crystal, space group, case, method, work function [eV], measured
Y2IrPtSi4(001), "Amm2, No. 38", terminated by a half layer of Y over Pt, r²SCAN, 2.95, -
V12CrSi3, Pmmm, "(100) surface, ending in half a plane of V over V4Si2", r²SCAN, 3.86, -
NiAs-type CrSb(10-10), "P6_3/mmc, No. 194", terminated by Sb over 2 Cr, r²SCAN, 4.97, -
W2C(001), "Pbcn, No. 60", terminated by a half layer of W over W, r²SCAN, 4.55, W2C (phase not stated): work function 4.58 eV (thermionic emission)
PdAsSe(210), "P2_13, No. 198", terminated by Se over a half layer of Pd and As, r²SCAN, 5.07, -
Sc3P(100), "Pnma, No. 62", terminated by Sc over P, r²SCAN, 3.40, -
AgCuHgSnSe4(110), "I-4, No. 82", terminated by Se over AgHg, r2SCAN+rVV10, 5.50, -
A15 Ti3Ir, Pm-3n, "(100) surface, ending in Ti over Ti2Ir", r²SCAN, 3.47, -
pyrite-type GeN2(110), -, terminated by N over Ge2N2, r²SCAN, 5.11, -
L21 Rh2MnSn(100), -, terminated by MnSn over 2 Rh, r²SCAN, 4.15, -
NiAs-type FeSb(0001), "P6_3/mmc, No. 194", terminated by Fe over Sb, r²SCAN, 3.57, -
Be, P63/mmc, "(10-10) surface, ending in Be over Be", r²SCAN, 4.52, Be (P63/mmc): work function 5 eV (photoelectric effect)